formula & symmetry & theory & remark & energy of mixing from GaN and GaP in the Fm-3m structure [meV/atom] \\
\hline
Ga$_{8}$PN$_{7}$ & Fm-3m & GGA-PBE & doubtful: the cell and its end members may not have kept one structure & 179.1 \\